Simulation summary

formula; symmetry; case; method; remark; result
solution equilibrium [TiO(OH)₄]^2- + C₂H₅NO₂ <=> [TiO(C₂H₃NO₂)(OH)₂]^2- + 2 H₂O with water as the solvent; -; ligand, in any protonation state: acetohydroxamate; ωB97M-V/SMD//B3LYP-D4 with no outer waters; not checked against measurements, and ωB97M-V/SMD's mean absolute error on binding constants is 9.3 log units; "decadic logarithm of Keq at 25 °C 9.0; standard reaction free energy ΔG° at 25 °C -51.5 kJ/mol"
amorphous indium-gallium oxide (1:5 In:Ga); -; "Ga atom (bonded to 5 O; 3.30 Å from the defect) at an O vacancy (charge +2; the missing O was bonded to 3 Ga; nearest metals Ga at 1.8 Å, Ga at 1.9 Å, Ga at 3.3 Å, Ga at 3.5 Å and Ga at 3.6 Å)"; LAK on r²SCAN geometries; "such values missed their lab check; a learned potential made the glass; includes a lasting rearrangement of the glass; the sign means little, as η is near 1"; ⁷¹Ga quadrupolar coupling constant C_Q 12.2 MHz
monoclinic HfO₂; P2₁/c, monoclinic; nearest-neighbor S_O–F_O pair, charge 0, spin 1/2, on the O site with 3 Hf at a mean 2.08 Å and the O site with 3 Hf at a mean 2.08 Å, about C1 symmetry, nucleus: Hf with 7 O at 2.04 to 2.27 Å, 5.61 Å from the atom with the most spin; HSE; "hardly checked against measurements for such a metal; this charge is never the stable one; the orbital term is left out, and may be large; the isotropic part lacks core polarization"; "smallest-magnitude principal value of the ¹⁷⁷Hf hyperfine tensor 9.49 MHz; intermediate-magnitude principal value of the ¹⁷⁷Hf hyperfine tensor 10.2 MHz; ¹⁷⁷Hf principal hyperfine coupling constant (largest in magnitude) 10.4 MHz"
RuSi; Pm-3m, cubic; yttrium diffusion via vacancies, replacing silicon, with a silicon-site vacancy as its partner; optB86b-vdW on r²SCAN geometries; the same calculation in r2SCAN missed its lab check; activation energy of diffusion at a fixed vacancy concentration 2.39 eV
the reaction Al(Me-amd)I* → AlI* + Me-amd* on Al-terminated NiAl(100); -; Me-amd: N,N'-dimethylacetamidinate; harmonic transition-state theory on RPBE//rev-vdW-DF2; -; "log₁₀ of the forward rate constant kf (s⁻¹) at 200 °C 8.9; log₁₀ of the forward rate constant kf (s⁻¹) at 300 °C 9.8; log₁₀ of the forward rate constant kf (s⁻¹) at 400 °C 10.4"
α-cristobalite SiO2(101) with 4.9 single silanols per nm²; -; reaction O-H* + B(OMe)3 → O-B(OMe)2* + MeOH (first ligand exchange), 1.63 nm² cell; r²SCAN+rVV10; -; "top of the slab's occupied states referenced to vacuum after the step once any gaseous product has left -7.39 eV; E_LUMO of the reacted slab vs. vacuum (any gas-phase product removed) -1.27 eV; change in outward dipole moment per cell from the pre-reaction to the post-reaction surface (any gaseous product removed) 0.27 e Å"
amorphous SnO2; -; one N2 molecule; rev-vdW-DF2 on r²SCAN+rVV10 geometries; "not checked against measurements; a learned potential made the glass; for the intact gas, which may also react with the glass; in some cells a lower path may be missing, or what the saddle joins is unconfirmed, or the top is approximate, as no saddle converged"; "median of ETS − E_gas for permeation over 5 cells (TS: highest point of the easiest path through the glass, gas: free-gas reference state) 4.90 eV; median migration energy Em of 5 model cells (deepest site to the peak of the lowest-barrier path across the glass) 2.96 eV"
amorphous gallium-zinc oxide (1:1 Ga:Zn); -; "O atom (bonded to 2 Ga and 1 Zn; to 3 Ga and 1 Zn without the defect; 2.84 Å from the defect) at an O vacancy (charge +2; the missing O was bonded to 2 Ga and 1 Zn; nearest metals Zn at 2.1 Å, Ga at 2.1 Å, Ga at 2.5 Å, Ga at 3.1 Å and Ga at 3.7 Å)"; HSE06 on r²SCAN geometries; "such values missed their lab check; a learned potential made the glass; includes a lasting rearrangement of the glass"; nuclear quadrupole coupling constant C_Q of ¹⁷O -4.25 MHz
clean Ge(001)-(2×1); -; "reaction GeH3Cl(g) → GeH3* + Cl* (dissociative adsorption; the two halves go to facing atoms of two dimer rows) at whichever two nearby dimer atoms give the lowest path (bare Ge and bare Ge), lateral cell area of 2.56 nm²"; rev-vdW-DF2//r²SCAN+rVV10; not checked against measurements; "energy of adsorption before reaction, with negative values for bound states -0.48 eV; reaction energy relative to the separated reactants -1.31 eV; reaction energy for the lowest-energy site found, from separated reactants to product -1.58 eV"
β-Ga2O3; C2/m; Fe on Ga's site next to In on Ga's site, charge +1, spin 2, on the Ga site with 6 O at a mean 2.00 Å and the Ga site with 6 O at a mean 2.00 Å, about C1 symmetry, nucleus: O with 1 Fe at 1.85 Å and 2 Ga at 1.88 to 2.01 Å, 1.85 Å from the atom with the most spin; HSE; the ground state is unsure; site-projected net spin of p character (PAW sphere) 0.031 electrons
Cu interstitial inside the layer of free-standing monolayer 1T-PtSe₂; -; -; HSE; "the same atoms are lower as another defect; such sites, shapes and spins missed their lab check"; "QB(Cu) at q = 0 0.38 e; net spin magnetic moment (q = -1) 0.0 μ_B; dNN(Cu–Se), q = -1 2.32 Å; vertical distance of Cu above the outermost atomic plane, charge -1 0.37 Å; QB(Cu) at q = -1 0.37 e"
O vacancy near the interface of HfO2/SiO2 on Si(001) (model 2); -; a-HfO₂ region, 2.0 Å from interface 3 (second interface of SiO₂ with HfO₂), 3-fold coordinated to Hf; r²SCAN; "one site in one model; shallow levels aren't counted; the defect moves or rebonds away from this site; a lower structure may be missing"; equilibrium charge state for any Fermi level position in the Si gap 2 e
the reaction SiH2I2* → SiH2I* + I* on Si-terminated Mo3Si(110) precovered with 17.0 O per nm²; -; 1.35 nm² cell; harmonic transition-state theory on rev-vdW-DF2; "this method missed its lab check on clean surfaces' barriers; the surface itself rearranges; the layer rearranges into a lower form than its reference; it may split as it lands; the layer has a lower arrangement that the search missed; counts from the reactant's rearranged layer; the top may be too high, as its layer is in a higher form than the reactant's; the search may have missed a lower arrangement of the layer; may include a further rebuilding of the surface; only an estimate, as no saddle converged"; "log₁₀ of the forward rate constant kf (s⁻¹) at 200 °C -1.3; log₁₀ of the forward rate constant kf (s⁻¹) at 300 °C 1.2; log₁₀ of the forward rate constant kf (s⁻¹) at 400 °C 2.9"
C monomer on bare GaAs(110); -; -; GGA-PBEsol; "not checked against measurements; the adatom is metastable, as it's lower once it enters or rearranges the surface"; Eb of the adatom relative to the free atom (negative = bound) -4.726 eV
nitrogen on the oxygen site near the interface of a-Al₂O₃ on a-InGaZnO₄; -; 1.8 Å into the amorphous InGaZnO4 from interface 2, at a site bonded to 2 In + 2 Zn, Fermi level at the VBM of amorphous InGaZnO4, against N2 molecules and O2 molecules; r²SCAN; "one site in one model; not checked against measurements"; "ΔHf (q = +1) 4.26 eV; ΔHf (q = 0) 4.80 eV; ΔHf (q = -1) 5.62 eV"
gaseous RuBr; -; name: ruthenium monobromide; G0W0@ωB97X-D3(BJ)//ωB97X-D3(BJ); not checked against measurements; "binding energy of occupied level 7 counted down from the HOMO, degenerate levels counted once 11.9 eV; binding energy of occupied level 8 counted down from the HOMO, degenerate levels counted once 22.4 eV"
[InCl₃(CO)]⁻ (loose complex) → Cl⁻ + InCl₂(CO) in the gas phase; -; -; ωB97M-V//ωB97X-D3(BJ); not checked against measurements; dissociation energy D_0 2.40 eV
Mo(CH₃NCH₂)* → Mo* + CH₃NCH₂* on the Si-terminated (110) surface of Mo₅Si₃; -; -; optB88-vdW//rev-vdW-DF2; the same calculation in rev-vdW-DF2 missed its lab check; activation energy (Ea) relative to the adsorbed reactant state 1.54 eV
4-atom Pd cluster on TiN(111) capped by 1 ML O occupying the N sites of the following layer; -; lowest-energy geometry found, no chemical reaction with the support; RPBE; "the same calculation in r2SCAN+rVV10 missed its lab check; an idealized termination"; "energy gain per atom on clustering of isolated adatoms (positive if clustering is favorable) 0.77 eV; E_(N−1) + E1 − EN (adsorbed clusters and isolated adatom) 1.87 eV; Eb = (E_slab + n E_atom − E_cluster/slab)/n 1.63 eV; ΔE of fission into supported clusters of size 2 and 2 2.60 eV"
Cu; Fm-3m, cubic; tensile axis ∥ [211], all other σij = 0; r²SCAN; past the first instability in r2SCAN; "minimum eigenvalue of the acoustic tensor at 10% tensile strain -5.7 GPa; minimum eigenvalue of the acoustic tensor at 15% tensile strain -17.0 GPa"
AlMo₃; Pm-3n, cubic; sodium diffusion via vacancies, replacing molybdenum, with a molybdenum-site vacancy as its partner; r²SCAN; -; "Bader charge on Na in the most stable configuration 0.74 e; local magnetic moment on Na in the most stable configuration 0 μ_B; relaxation volume Ω_rel of the lowest-energy state 1.0 Å3; closest Na-Al contact in the lowest-energy structure 2.66 Å; closest Na-Mo contact in the lowest-energy structure 2.96 Å"
α-quartz GeO₂; P3₁21, trigonal; nearest-neighbor Al_Ge–Al_Ge pair, lowest-energy configuration for each charge state; DD-r²SCAN; "the pair may not be bound; not checked against measurements"; "trace of the relaxation volume tensor for q = -2, EF at the VBM 3.0 Å3; relaxation volume ΔV_rel of the -2 charge state, Fermi energy at the conduction band edge -12.2 Å3; dΔE_f/dε for (001) in-plane biaxial strain (positive in tension), q = -2, εF = 0 at the VBM -22 meV/%; strain derivative of the defect formation energy for uniaxial stress along [100] (tensile strain positive), charge state -2, EF at the VBM, minimum over defect orientations -12 meV/%; max. dE_f/dε over orientations (uniaxial stress ∥ [100], tensile ε > 0, q = -2, EF = E_VBM) -5 meV/%"
pristine Al(111); -; ordered monolayer of the carboxylic acid C5H10O2 (R-COOH → RCOO* + ½ H2, R = butyl), grafting density 4.84 molecules/nm², 1 per simulation cell; BEEF-vdW on rev-vdW-DF2 geometries; "not checked against measurements; a thicker slab binds a little more weakly"; ΔE_rxn per molecule (vs uncoated surface + gas, negative if favourable) -1.86 eV
fifth transition state in the aqueous cleavage of the Si-N bond of SiF3-NHSi(NH2)3 (a cluster model of silicon nitride) by F⁻; -; "3 further explicit waters, etchant at 1 mol/L, associative path; at this point: Si-N breaks"; B3LYP-D4/C-PCM; -; "Si–N distance to the leaving group 2.855 Å; magnitude of the imaginary frequency ν‡ 91 cm^-1"
the reaction Ni(cyclo[CCHCHCHCH])(Cp)* → Ni(Cp)* + cyclo[CCHCHCHCH]* on Al-terminated Ni2Al3(10-11); -; -; rev-vdW-DF2; the barrier may be too low, as DFT didn't follow the whole path; "TS Ni···C distance (bond cleavage) 2.75 Å; magnitude of the imaginary vibrational wavenumber at the saddle point, slab kept rigid 58 cm^-1; transition-state net Bader charge of the adsorbate -3.47 e; ΔZPE‡ (forward) -0.04 eV"
an O vacancy with 2 N in place of 2 O beside it near the interface of amorphous SiO2 on amorphous InGaZnO4 (model 2); -; 3.2 Å into the amorphous InGaZnO4 from interface 1; r²SCAN; "one site in one model; one charge is only metastable; involves a charge at which two N have bonded as N2 or its anion; the defect moves or rebonds away from this site; a nearby site is lower; a lower state of another sort isn't counted; includes a wider rearrangement of the stack; an unsure charge correction; the same calculation in HSE06 missed its lab check"; +6/+5 CTL referenced to the VBM of amorphous InGaZnO₄ 3.12 eV
θ-TaN(0001), with a full layer of NH in the places of the next N; -; "band of the symmetric Ta-N stretch of NH bonded to three Ta (mixed with the skeletal bend at NH bonded to three Ta; 11 modes per cell), A_cell = 0.9 nm²"; r²SCAN+rVV10; "such values missed their lab check in r2SCAN+rVV10; an idealized termination"; "position of the band's lowest-lying mode in the harmonic approximation 591 cm^-1; harmonic vibrational frequency of the band's highest mode 600 cm^-1"
amorphous multicomponent oxide with In, Ga and Zn cations in a mole ratio of 2:1:3; -; O atom (bonded to 1 In, 1 Ga and 1 Zn at 1.92 to 2.13 Å), sample 5, generated by quenching, no defect introduced; r²SCAN; "such values missed their lab check; a learned potential made the glass"; "nuclear quadrupole coupling constant C_Q of ¹⁷O 4.31 MHz; ηQ 0.63"
a Ge dangling bond (backed by two Si and one Ge) with added SH near the interface of SiO2 on relaxed Si0.5Ge0.5(001); -; 0.9 Å into the Si0.5Ge0.5 from interface 1; r²SCAN; "one site in one model; shallow levels aren't counted; a lower structure may be missing"; sole stable charge state within the Si₀.₅Ge₀.₅ band gap 0.00 e
bare α-Al2O3(0001); -; reaction Ta(NtBu)(NEt2)3 → Ta(NtBu)(NEt2)2* + NEt2* (dissociative adsorption), 1.37 nm² cell; HSE06-D3(BJ)//r²SCAN+rVV10; -; "theoretical E_LUMO − E_HOMO of the thin slab before the step (surface states counted) 6.16 eV; highest occupied level of the slab relative to the vacuum level before the reaction -7.43 eV; lowest unoccupied energy level of the starting slab with respect to vacuum -1.27 eV; theoretical thin-slab band gap with surface states for the activated complex 3.83 eV; theoretical thin-slab band gap including surface states with the products adsorbed 3.63 eV"
the transition state of the gas-phase protolysis AlH(CH3)(NH2) + NH3 → AlH(NH2)2 + CH4; -; singlet path; ωB97X-D3(BJ); -; "magnitude of ν_imag 1509 cm^-1; aluminum–hydrogen interatomic distance for the additional bond joining the reactants 1.81 Å; MBO of the extra Al–H bond between the two reactants 0.17; Hirshfeld charge of the first reactant fragment -0.04 e"
V_Ga near the interface of pseudomorphic Al₀.₅Ga₀.₅N on GaN(0001); -; distance 4.1 Å into the Al₀.₅Ga₀.₅N from interface 1, Ga-face GaN(0001) against Al₀.₅Ga₀.₅N, site coordinated by 4 N; HSE; "one site in one model; the defect moves or rebonds away from this site; this method missed its lab check"; "Et − Ev (+3/0), GaN 0.68 eV; E_CBM(GaN) − ε(+3/0) 2.53 eV; Et − Ev (+3/0), Al₀.₅Ga₀.₅N 0.95 eV; E_CBM(Al₀.₅Ga₀.₅N) − ε(+3/0) 3.19 eV"